First-principles data

the aqueous cleavage of the Si-N bond of SiF3-NHSi(CH3)3 (a cluster model of SiCN) by water, 3 further explicit waters, in pure water, associative path
functional: ωB97M-V/SMD//B3LYP-D4
remark: this method missed its lab check; the change with temperature is unreliable; rough, as its top isn't a saddle; ωB97M-V's Si-N barriers are far below those from measured etch rates
Gibbs free energy barrier at 80 °C (largest rise from the reactants or any preceding minimum): 36.2 kJ/mol
per-bond log10 TST rate (rate in s⁻¹) in water alone at T = 80 °C: 7.5
Gibbs free energy barrier at 160 °C (largest rise from the reactants or any preceding minimum): 51.4 kJ/mol
per-bond log10 TST rate (rate in s⁻¹) in water alone at T = 160 °C: 6.8

OH⁻-mediated Al–N bond scission in the AlN model cluster AlF2(H2O)-NHAl(OH)2(H2O) in water, hydrolytic pathway, 1 M etchant, 3 added explicit waters
functional: ωB97M-V/SMD//B3LYP-D4
remark: this method missed its lab check; the change with temperature is unreliable; the metal has fewer neighbors than in many solids, so may react far more easily than its film; the metal may hold too few waters; ωB97M-V's barriers on metals are below measured ones; forms with a further bridge, which can be much lower, were left out
Gibbs free energy barrier at 80 °C (largest rise from the reactants or any preceding minimum): 39.0 kJ/mol
decadic logarithm of the Eyring–Polanyi rate per bond in s⁻¹ at 80 °C with etchant at 1 mol dm⁻³: 7.1

breaking of the Ge-O bond in a cluster model of SiGe, GeH(SiH3)2-OH, on reaction with HCl in the aqueous phase, extra explicit H2O: 3, etchant: 1 mol/L, preassociated, mechanism: associative
functional: ωB97M-V/SMD//B3LYP-D4
remark: this method missed its lab check; the change with temperature is unreliable
Gibbs free energy barrier at 80 °C (largest rise from the reactants or any preceding minimum): 25.4 kJ/mol
log10 of the pseudo-first-order Eyring rate constant per bond in s⁻¹ at 80 °C and 1 mol/L preassociated etchant: 9.1

aqueous-phase OH⁻ attack cleaving the B–O linkage of a B(OH)2-OSi(OH)3 cluster representing borosilicate glass, 1 M etchant, 4 more waters treated explicitly, associative channel
functional: ωB97M-V/SMD//B3LYP-D4
remark: this method missed its lab check; the change with temperature is unreliable
Gibbs free energy barrier at 80 °C (largest rise from the reactants or any preceding minimum): 40.8 kJ/mol
decadic logarithm of the Eyring–Polanyi rate per bond in s⁻¹ at 80 °C with etchant at 1 mol dm⁻³: 6.8

aqueous hydrolysis by water of the Sc-O bond in the scandium silicate cluster model Sc(OH)2(H2O)-OSi(OH)3, pure-water hydrolysis, 3 explicit water molecules added
functional: ωB97M-V/SMD//B3LYP-D4
remark: this method missed its lab check; the change with temperature is unreliable; the metal has fewer neighbors than in many solids, so may react far more easily than its film; the metal may hold too few waters; ωB97M-V's barriers on metals are below measured ones; forms with a further bridge, which can be much lower, were left out
Gibbs free energy barrier at 80 °C (largest rise from the reactants or any preceding minimum): 57.3 kJ/mol
per-bond log10 TST rate (rate in s⁻¹) in water alone at T = 80 °C: 4.4
Gibbs free energy barrier at 160 °C (largest rise from the reactants or any preceding minimum): 60.7 kJ/mol
per-bond log10 TST rate (rate in s⁻¹) in water alone at T = 160 °C: 5.6

Si-Si oxidation in SiH(OH)2-SiH3 (Si cluster model) by aqueous H2O2 + NH3, stepwise oxidation mechanism, with 3 additional explicit waters, etchant as a preformed complex at 1 M
functional: ωB97M-V/SMD//B3LYP-D4
remark: this method missed its lab check; the change with temperature is unreliable
Gibbs free energy barrier at 80 °C (largest rise from the reactants or any preceding minimum): 57.7 kJ/mol
log10 of the pseudo-first-order Eyring rate constant per bond in s⁻¹ at 80 °C and 1 mol/L preassociated etchant: 4.3

Si–N bond scission by aqueous HF/H3PO4 in the SiN_x model cluster Si(NH2)2(OH)-N(SiH3)2, extra explicit H2O: 3, etchant: 1 mol/L, preassociated, mechanism: associative
functional: ωB97M-V/SMD//B3LYP-D4
remark: this method missed its lab check; the change with temperature is unreliable; probably overstates the barrier, as another protonated group would leave first; ωB97M-V's Si-N barriers are far below those from measured etch rates
Gibbs free energy barrier at 80 °C (largest rise from the reactants or any preceding minimum): 45.1 kJ/mol
log10 of the pseudo-first-order Eyring rate constant per bond in s⁻¹ at 80 °C and 1 mol/L preassociated etchant: 6.2
Gibbs free energy barrier at 160 °C (largest rise from the reactants or any preceding minimum): 47.2 kJ/mol
log10 of the pseudo-first-order Eyring rate constant per bond in s⁻¹ at 160 °C and 1 mol/L preassociated etchant: 7.3

the aqueous cleavage of the Al-O bond of Al(OH)2(H2O)-OSi(OH)3 (a cluster model of a silicate of Al) by H2O2 (keeping its O-O bond), 3 further explicit waters, etchant at 1 mol/L, a path on which the metal first binds the new group
functional: ωB97M-V/SMD//B3LYP-D4
remark: this method missed its lab check; the change with temperature is unreliable; the metal has fewer neighbors than in many solids, so may react far more easily than its film; the metal may hold too few waters; ωB97M-V's barriers on metals are below measured ones; forms with a further bridge, which can be much lower, were left out
Gibbs free energy barrier at 80 °C (largest rise from the reactants or any preceding minimum): 52.0 kJ/mol
decadic logarithm of the Eyring–Polanyi rate per bond in s⁻¹ at 80 °C with etchant at 1 mol dm⁻³: 5.2

the aqueous cleavage of the Si-Si bond of SiH-Si at a corner of a ten-atom cage cut from silicon and capped with H, as on a (111) face (a cluster model of silicon) by HF with H3O⁺, 3 further explicit waters, etchant at 1 mol/L, its parts already together, direct path with no adduct
functional: ωB97M-V/SMD//B3LYP-D4
remark: this method missed its lab check; the change with temperature is unreliable
Gibbs free energy barrier at 80 °C (largest rise from the reactants or any preceding minimum): 163.7 kJ/mol
log10 of the pseudo-first-order Eyring rate constant per bond in s⁻¹ at 80 °C and 1 mol/L preassociated etchant: -11.3

OH⁻-mediated Ge–Si bond scission in the SiGe model cluster GeH2(SiH3)-SiH3 in water, 6 extra explicit H2O, [etchant] = 1 M, direct route, no adduct
functional: ωB97M-V/SMD//B3LYP-D4
remark: this method missed its lab check; the change with temperature is unreliable; ωB97M-V's barriers for Ge and SiGe are far above those from measured etch rates
Gibbs free energy barrier at 80 °C (largest rise from the reactants or any preceding minimum): 130.4 kJ/mol
decadic logarithm of the Eyring–Polanyi rate per bond in s⁻¹ at 80 °C with etchant at 1 mol dm⁻³: -6.4

Ge-Ge bond scission of the Ge model cluster GeH(GeH3)2-GeH3 by HF in the presence of H3O⁺ in water, dissociative pathway, +3 explicit H2O, 1 M etchant preassociated
functional: ωB97M-V/SMD//B3LYP-D4
remark: this method missed its lab check; the change with temperature is unreliable; ωB97M-V's barriers for Ge and SiGe are far above those from measured etch rates
Gibbs free energy barrier at 80 °C (largest rise from the reactants or any preceding minimum): 182.7 kJ/mol
log10 of the pseudo-first-order Eyring rate constant per bond in s⁻¹ at 80 °C and 1 mol/L preassociated etchant: -14.1

the aqueous cleavage of the Ga-N bond of Ga(OH)F(H2O)-NHGa(OH)2(H2O) (a cluster model of GaN) by F⁻, 3 further explicit waters, etchant at 1 mol/L, a path on which the metal first binds the new group
functional: ωB97M-V/SMD//B3LYP-D4
remark: this method missed its lab check; the change with temperature is unreliable; the metal has fewer neighbors than in many solids, so may react far more easily than its film; the metal may hold too few waters; ωB97M-V's barriers on metals are below measured ones; forms with a further bridge, which can be much lower, were left out
Gibbs free energy barrier at 80 °C (largest rise from the reactants or any preceding minimum): 56.7 kJ/mol
decadic logarithm of the Eyring–Polanyi rate per bond in s⁻¹ at 80 °C with etchant at 1 mol dm⁻³: 4.5

the aqueous cleavage of the Si-O bond of Si(OH)3-OAs(OH)2 (a cluster model of arsenic-doped oxide) by OH⁻ with N(CH3)4⁺, 3 further explicit waters, etchant at 1 mol/L, its parts already together, associative path
functional: ωB97M-V/SMD//B3LYP-D4
remark: this method missed its lab check; the change with temperature is unreliable
Gibbs free energy barrier at 80 °C (largest rise from the reactants or any preceding minimum): 45.2 kJ/mol
log10 of the pseudo-first-order Eyring rate constant per bond in s⁻¹ at 80 °C and 1 mol/L preassociated etchant: 6.2

H3PO4-mediated Ge–Si bond hydrolysis in GeH(OH)2–SiH3 (SiGe cluster model) in water, 3 extra explicit H2O, [etchant] = 1 M, direct route, no adduct
functional: ωB97M-V/SMD//B3LYP-D4
remark: this method missed its lab check; the change with temperature is unreliable; ωB97M-V's barriers for Ge and SiGe are far above those from measured etch rates
Gibbs free energy barrier at 80 °C (largest rise from the reactants or any preceding minimum): 177.7 kJ/mol
decadic logarithm of the Eyring–Polanyi rate per bond in s⁻¹ at 80 °C with etchant at 1 mol dm⁻³: -13.4
Gibbs free energy barrier at 160 °C (largest rise from the reactants or any preceding minimum): 195.2 kJ/mol
decadic logarithm of the Eyring–Polanyi rate per bond in s⁻¹ at 160 °C with etchant at 1 mol dm⁻³: -10.6

Si-Cl bond cleavage in Si(SiH3)3-Cl (cluster model of halogen-etched Si) by aqueous OH⁻, 3 extra explicit H2O, [etchant] = 1 M, direct route, no adduct
functional: ωB97M-V/SMD//B3LYP-D4
remark: this method missed its lab check; the change with temperature is unreliable
Gibbs free energy barrier at 80 °C (largest rise from the reactants or any preceding minimum): 44.7 kJ/mol
decadic logarithm of the Eyring–Polanyi rate per bond in s⁻¹ at 80 °C with etchant at 1 mol dm⁻³: 6.3

neutral aqueous hydrolysis of WO2(OH)–OWO2OH (a cluster mimicking WO3) at the W–O bond, etchant at 1 mol/L, no additional explicit waters, hydrolysis path
functional: ωB97M-V/SMD//B3LYP-D4
remark: this method missed its lab check; the change with temperature is unreliable; the metal has fewer neighbors than in many solids, so may react far more easily than its film; the metal may hold too few waters; ωB97M-V's barriers on metals are below measured ones; forms with a further bridge, which can be much lower, were left out
Gibbs free energy barrier at 80 °C (largest rise from the reactants or any preceding minimum): 31.1 kJ/mol
per-bond log10 TST rate (rate in s⁻¹) in water alone at T = 80 °C: 8.3
Gibbs free energy barrier at 160 °C (largest rise from the reactants or any preceding minimum): 39.8 kJ/mol
per-bond log10 TST rate (rate in s⁻¹) in water alone at T = 160 °C: 8.2

aqueous oxidation of the Si-P bond of SiH2(OH)-PH2 (a cluster model of phosphorus-doped silicon) by H2O2 with HCl, stepwise oxidation mechanism, with 3 additional explicit waters, etchant as a preformed complex at 1 M
functional: ωB97M-V/SMD//B3LYP-D4
remark: this method missed its lab check; the change with temperature is unreliable
Gibbs free energy barrier at 80 °C (largest rise from the reactants or any preceding minimum): 108.4 kJ/mol
log10 of the pseudo-first-order Eyring rate constant per bond in s⁻¹ at 80 °C and 1 mol/L preassociated etchant: -3.2

the aqueous oxidation of the Si-Ge bond of Si(GeH3)3-GeH3 (a cluster model of SiGe) by peracetic acid with HF, 3 further explicit waters, etchant at 1 mol/L, its parts already together, one-step oxidation
functional: ωB97M-V/SMD//B3LYP-D4
remark: this method missed its lab check; the change with temperature is unreliable; ωB97M-V's barriers for Ge and SiGe are far above those from measured etch rates
Gibbs free energy barrier at 80 °C (largest rise from the reactants or any preceding minimum): 135.8 kJ/mol
log10 of the pseudo-first-order Eyring rate constant per bond in s⁻¹ at 80 °C and 1 mol/L preassociated etchant: -7.2

F⁻-assisted Ge–Si bond oxidation by H2O2 in water for the Ge(SiH3)3-SiH3 cluster model of SiGe, stepwise oxidation mechanism, with 3 additional explicit waters, etchant as a preformed complex at 1 M
functional: ωB97M-V/SMD//B3LYP-D4
remark: this method missed its lab check; the change with temperature is unreliable; ωB97M-V's barriers for Ge and SiGe are far above those from measured etch rates
Gibbs free energy barrier at 80 °C (largest rise from the reactants or any preceding minimum): 91.2 kJ/mol
log10 of the pseudo-first-order Eyring rate constant per bond in s⁻¹ at 80 °C and 1 mol/L preassociated etchant: -0.6

Si-O bond breaking by the H3PO4/H3O⁺ pair in the water-solvated Si(CH3)2(OH)-OSiH3 cluster model of a low-dielectric-constant organosilicate, 3 more waters included explicitly, 1 mol dm⁻³ etchant with its components already associated, proceeds directly with no adduct
functional: ωB97M-V/SMD//B3LYP-D4
remark: this method missed its lab check; the change with temperature is unreliable
Gibbs free energy barrier at 80 °C (largest rise from the reactants or any preceding minimum): 99.8 kJ/mol
log10 of the pseudo-first-order Eyring rate constant per bond in s⁻¹ at 80 °C and 1 mol/L preassociated etchant: -1.9
Gibbs free energy barrier at 160 °C (largest rise from the reactants or any preceding minimum): 117.0 kJ/mol
log10 of the pseudo-first-order Eyring rate constant per bond in s⁻¹ at 160 °C and 1 mol/L preassociated etchant: -1.2

wet-etch step in which F⁻, with NH4⁺ present, breaks the Si-Si bond of SiH2-Si on an edge of a ten-atom silicon cluster terminated by H (cluster model of the (100) Si face), in aqueous solution, extra explicit H2O: 3, etchant: 1 mol/L, preassociated, mechanism: associative
functional: ωB97M-V/SMD//B3LYP-D4
remark: this method missed its lab check; the change with temperature is unreliable
Gibbs free energy barrier at 80 °C (largest rise from the reactants or any preceding minimum): 106.9 kJ/mol
log10 of the pseudo-first-order Eyring rate constant per bond in s⁻¹ at 80 °C and 1 mol/L preassociated etchant: -2.9

breaking of the Hf-O bond in a cluster model of HfO2, Hf(OH)3-OHf(OH)3, on reaction with H3PO4 in the aqueous phase, extra explicit waters: 2, etchant: 1 M, path: new group binds to the metal first
functional: ωB97M-V/SMD//B3LYP-D4
remark: this method missed its lab check; the change with temperature is unreliable; the metal has fewer neighbors than in many solids, so may react far more easily than its film; the metal may hold too few waters; ωB97M-V's barriers on metals are below measured ones; forms with a further bridge, which can be much lower, were left out
Gibbs free energy barrier at 80 °C (largest rise from the reactants or any preceding minimum): 52.2 kJ/mol
decadic logarithm of the Eyring–Polanyi rate per bond in s⁻¹ at 80 °C with etchant at 1 mol dm⁻³: 5.1
Gibbs free energy barrier at 160 °C (largest rise from the reactants or any preceding minimum): 52.6 kJ/mol
decadic logarithm of the Eyring–Polanyi rate per bond in s⁻¹ at 160 °C with etchant at 1 mol dm⁻³: 6.6

cleavage of the Si–H bond in the silicon cluster model SiH(SiH3)2–H by HF in aqueous solution, no additional explicit H2O molecules, 1 mol/L etchant, direct route without an adduct
functional: ωB97M-V/SMD//B3LYP-D4
remark: this method missed its lab check; the change with temperature is unreliable
Gibbs free energy barrier at 80 °C (largest rise from the reactants or any preceding minimum): 175.1 kJ/mol
decadic logarithm of the Eyring–Polanyi rate per bond in s⁻¹ at 80 °C with etchant at 1 mol dm⁻³: -13.0

aqueous oxidation of the Si(OH)-Si back bond at a corner site of an H-capped Si10 cluster modelling silicon (111), by ClO⁻, extra explicit H2O: 3, etchant: 1 mol/L, mechanism: one-step oxidation
functional: ωB97M-V/SMD//B3LYP-D4
remark: this method missed its lab check; the change with temperature is unreliable; only the oxidant's O transfer was searched, and its Cl transfer may be much faster
Gibbs free energy barrier at 80 °C (largest rise from the reactants or any preceding minimum): 47.8 kJ/mol
decadic logarithm of the Eyring–Polanyi rate per bond in s⁻¹ at 80 °C with etchant at 1 mol dm⁻³: 5.8